Simulation summary

Within DFT (r2SCAN), orthorhombic CrCoNi$_{3}$B$_{5}$ (space group Amm2) is found to have a net spin moment of 0.00 μ_B/atom.